DFT results

* Cu$_{3}$ZnAl$_{2}$ (Imma), neutral Al-on-Zn antisite defect, 24-atom cell, from the pure elements: HSE (remark: doubtful: it includes the strain energy of another functional's geometry) formation enthalpy 0.19 eV
* GeSi$_{12}$C$_{3}$ (P1), neutral Si vacancy (site 9 of 12), 32-atom cell, from the pure elements: GGA-PBEsol (remark: doubtful: it relaxed to a cell whose proportions differ from the given one's by over 8%) formation enthalpy 0.37 eV
* Si11C3 (Cm), neutral H interstitial, 42-atom cell, C-rich: r²SCAN formation enthalpy 0.24 eV
* K$_{2}$LiSb (Cmcm), neutral K vacancy, 32-atom cell, from the pure elements: HSE (remark: doubtful: it includes the strain energy of another functional's geometry) formation enthalpy 1.86 eV
* Co$_{3}$Ga$_{2}$Al (P4/mmm), neutral interstitial O, 24-atom cell, from the pure elements: BEEF-vdW (remark: doubtful: it includes the strain energy of another functional's geometry) formation enthalpy 0.85 eV
* Y$_{4}$CNS$_{2}$ (P-3m1), neutral N vacancy, 32-atom cell, from the pure elements: LDA (remark: doubtful: it includes the strain energy of another functional's geometry) formation enthalpy 5.15 eV
* TiNb12Al3 (Pmmm), neutral Nb vacancy (site 2 of 5), 32-atom cell, from the pure elements: r²SCAN formation enthalpy 2.29 eV
* RuPt$_{4}$Pd$_{3}$ (I4/mmm), neutral Pd vacancy (next to 8 Pt and 4 Ru), 32-atom cell, from the pure elements: HSE (remark: doubtful: it includes the strain energy of another functional's geometry) formation enthalpy 0.91 eV
* Ag$_{2}$Cu$_{3}$In (P3m1), neutral Cu vacancy (site 1 of 6), 48-atom cell, from the pure elements: GGA-PBEsol (remark: doubtful) formation enthalpy 0.57 eV
* La$_{2}$Cu$_{3}$PtGe$_{4}$ (P-4m2), neutral La vacancy, 30-atom cell, from the pure elements: PET-MAD-S 1.6 (machine-learned potential) formation enthalpy 4.40 eV
* ZrTi$_{3}$Pt$_{4}$Si$_{4}$ (Pm), neutral Ti vacancy (site 2 of 3), 24-atom cell, from the pure elements: r2SCAN+SOC (remark: doubtful: it includes the strain energy of another functional's geometry) formation enthalpy 3.10 eV
* Y$_{3}$Se$_{2}$ (R-3m), neutral Y vacancy (6-fold site), 35-atom cell, Y-rich: rMS-RPBEl (remark: doubtful: it includes the strain energy of another functional's geometry) formation enthalpy 1.39 eV